{"compound": "low-density amorphous InGaZnO4 (5.53 g/cm³)", "system": "O atom (neighbours Zn at 1.96 Å (which has 4 O), Zn at 2.05 Å (4 O), In at 2.19 Å (6 O), In at 2.51 Å (5 O); 3.38 Å from the defect) at an O vacancy (charge +1; the missing O was bonded to 3 In; nearest metals In at 1.9 Å, In at 2.0 Å, In at 2.6 Å, Ga at 2.9 Å and In at 3.1 Å)", "method": "r2SCAN", "remark": "not checked against measurements; a learned potential made the glass; this form is never the stable one in HSE06", "¹⁷O Fermi contact term [MHz]": -64.4, "smallest-magnitude principal component of the oxygen-17 hyperfine interaction [MHz]": -50.2, "¹⁷O hyperfine coupling Ayy (intermediate-magnitude principal value) [MHz]": -50.4, "principal ¹⁷O HFCC (largest in magnitude) [MHz]": -92.5}
{"compound": "surface reaction ZnF2_ads → ZnF_ads + F_ads on single-crystal W(110)", "method": "r²SCAN+rVV10//rev-vdW-DF2", "remark": "the same calculation in rev-vdW-DF2 missed its lab check; no saddle, as the path falls straight to the products; the top lies below the separated reactants or products", "E_max(proposed path) − E(gas-phase reactant) [eV]": -3.01}
{"compound": "beta-trisilicon tetranitride", "system": "interstitial C, charge +3, spin 1/2, about Cs symmetry, nucleus: Si with 4 N at 1.72 to 1.75 Å, 4.32 Å from the atom with the most spin", "method": "PBEsol on HSE06 geometries", "remark": "the isotropic part lacks core polarization", "isotropic ²⁹Si hyperfine parameter A_iso [MHz]": -16.7, "A_dip(²⁹Si) (A∥ = A_iso + 2A_dip) [MHz]": -1.73}
{"compound": "gas-phase reaction MoCpEt(CO)3 + NH3 → MoEt(NH2)(CO)3 + CpH", "method": "transition-state theory on CCSD(T)//PBE0-D3(BJ)", "remark": "not checked against measurements; the saddle lies below the separated products; the barrier from the reactants' complex may be much higher", "base-10 logarithm of the per-molecule reaction rate in s⁻¹ at 200 °C and p(co-reactant) = 100 Pa": -19.4, "base-10 logarithm of the per-molecule reaction rate in s⁻¹ at 300 °C and p(co-reactant) = 100 Pa": -15.6, "base-10 logarithm of the per-molecule reaction rate in s⁻¹ at 400 °C and p(co-reactant) = 100 Pa": -12.9}
{"compound": "amorphous SiO2 with 4.1 OH/nm²", "system": "reaction O-H* + MoO2Cl2 → O-MoO2Cl* + HCl at a full inhibitor layer of pinacolborane (bound by HBpin + H* → BC6H12O2* + H2; 2.8 per nm²), in-plane cell area 1.45 nm²", "method": "r²SCAN+rVV10", "remark": "one patch of a glass that a learned potential made; the reference layer relaxed to a lower form; the slab has a lower form", "Bader charge on the reacting O atom in the transition state [e]": -1.44, "Bader charge on the reacting H atom in the transition state [e]": 0.48, "Bader charge on the reacting Mo atom in the transition state [e]": 2.56, "Bader charge on the reacting Cl atom in the transition state [e]": -0.41}
{"compound": "SiClI2(ads) → SiI2(ads) + Cl(ads) on TiSi(210) (Si termination, b < c < a setting)", "method": "harmonic transition-state theory on rev-vdW-DF2", "remark": "this method missed its lab check on barriers; a bond is so stretched that an adsorbate may be little more than its pieces; only an estimate, as no saddle converged", "log10 of the reverse rate constant in s⁻¹ at 300 °C, per site at unit coverages": 10.5}
{"compound": "gaseous SiI⁺", "system": "singlet, cation of: iodosilylidyne radical", "method": "ωB97X-D3(BJ)", "Hirshfeld atomic charge of Si [e]": 0.67, "Hirshfeld atomic charge of I [e]": 0.33}
{"compound": "amorphous In-Ga-Zn oxide (In:Ga:Zn = 1:2:1)", "system": "O atom (bonded to 2 Ga and 1 Zn; 2.57 Å from the defect) at an O vacancy (charge +2; the missing O was bonded to 2 Ga and 1 Zn; nearest metals Zn at 2.2 Å, Ga at 2.3 Å, Ga at 2.6 Å, Zn at 3.3 Å and Zn at 3.5 Å)", "method": "r2SCAN", "remark": "such values missed their lab check; a learned potential made the glass", "C_Q (e²qQ/h) of ¹⁷O [MHz]": 5.96, "ηQ": 0.53}
{"compound": "YAl3N4", "space_group": "Cm", "system": "Mn replacing Y, chemically ordered alloy", "method": "r²SCAN with HSE06 band edges", "remark": "such peaks were too low in GaN; this method missed its lab check on levels", "luminescence band maximum for radiative capture of an electron by the defect with charge +1 [eV]": 1.07}
{"compound": "m-HfO2(-111) surface with mixed hydroxylation, 2.3 bridging and 2.3 terminal OH per nm²", "system": "reaction O-H* + Mo(NtBu)2(NMe2)2 → O-Mo(NtBu)2(NMe2)* + HNMe2 (first ligand exchange), in-plane supercell area 1.31 nm²", "method": "HSE06-D3(BJ)//r²SCAN+rVV10", "remark": "not checked against measurements", "E_ads before reaction (negative = bound) [eV]": -2.23, "reaction energy ΔE, separated reactants → separated products [eV]": -1.38, "ΔE_rxn from the separated reactants to the separated products, at the most favourable site found [eV]": -2.80, "E(adsorbed products) − E(separated reactants), before desorption [eV]": -2.24, "desorption energy of the volatile product [eV]": 0.85}
{"compound": "amorphous Al2O3 with a surface fluorine density of 7.2 nm⁻²", "system": "O atom (bonded to C) of intact adsorbed CoCp(CO)2, adsorbed at an areal density of 0.90/nm²", "method": "r²SCAN ΔSCF on r²SCAN+rVV10 geometries", "remark": "not checked against measurements; one small patch, and a learned potential made the glass; the surface is metastable, as it has a lower form; a bond of the surface opens", "core-level O 1s binding-energy shift (relative to O bonded to C in gaseous CoCp(CO)2) [eV]": 0.66, "initial-state part of the O 1s shift (relative to O bonded to C in gaseous CoCp(CO)2) [eV]": 1.37, "final-state (screening) part of the O 1s shift (relative to O bonded to C in gaseous CoCp(CO)2) [eV]": -0.71}
{"compound": "the reaction 6 TiAl(s) + Ti(CH3)Cl3(g) → 3 TiAl2(s) + 3/2 TiCl2(s) + 3/2 TiH2(s) + TiC(s)", "method": "r²SCAN+rVV10//rev-vdW-DF2", "remark": "this method missed its lab check, putting depositions too far uphill", "electronic reaction energy ΔEr [eV]": -4.72, "reaction Gibbs energy at 200 °C with all gaseous species at partial pressures of 1 bar [eV]": -3.37, "reaction Gibbs energy at 300 °C with all gaseous species at partial pressures of 1 bar [eV]": -3.06, "reaction Gibbs energy at 400 °C with all gaseous species at partial pressures of 1 bar [eV]": -2.76}
{"compound": "4H-SiC(0001) surface with one OH group bonded to each topmost Si", "system": "reaction O-H* + HfCl4 → O-HfCl3* + HCl, supercell area 0.98 nm², p_gas = 10 Pa", "method": "transition-state theory on ωB97M-V//r²SCAN+rVV10", "remark": "r2SCAN+rVV10 missed its lab check on sticking probabilities; an unconfirmed saddle; on the hexagonally stacked one of this polytype's two terraces; with estimated vibrations", "Arrhenius activation energy of the surface reaction starting from the adsorbed state at 250 °C [eV]": 0.48, "decadic logarithm of the rate coefficient in s⁻¹ for reaction out of the adsorbed state at 250 °C": 9.3, "lg(k_rev/s⁻¹), T = 250 °C": 4.3, "log10 of the reaction probability at 250 °C": 0.0}
{"compound": "AlN in the flat-layer P6_3/mmc-type hexagonal structure (planarity imposed), 25% of cation sites occupied by Cr", "system": "no applied stress, one SQS realization with cell contents Al36Cr12N48", "method": "r²SCAN+rVV10", "remark": "an electronic state is unsure", "mean atomic charge of Al from Bader analysis [e]": 2.53, "mean atomic charge of Cr from Bader analysis [e]": 1.59, "mean atomic charge of N from Bader analysis [e]": -2.29}
{"compound": "niobium metal", "space_group": "Im-3m", "system": "(110)[1-11] shear loading, all other σij = 0", "method": "RPBE", "true shear stress at a shear strain of 21% [GPa]": 6.64, "true shear stress at a shear strain of 22.8% [GPa]": 6.57, "true shear stress at a shear strain of 24.5% [GPa]": 6.15}
{"compound": "zirconium mononitride", "space_group": "Fm-3m", "system": "suspended (111)-oriented film, 0.66 nm in thickness,, 5 atomic layers, Zr-terminated on both sides, T = 300 K, transport along [10-1]", "method": "RPBE on rescaled r²SCAN geometries", "remark": "not checked against measurements", "conductance per unit width in the ballistic limit [G₀/nm]": 5.09, "Sharvin conductance per unit cross section GSh/A [×10¹⁵ S/m²]": 0.592, "specific ballistic conductance (G/A) divided by its bulk value": 0.532, "conductivity relative to bulk at the same constant relaxation time": 0.175, "G↑/(G↑ + G↓) in the ballistic limit (↑ = majority spin) [%]": 22}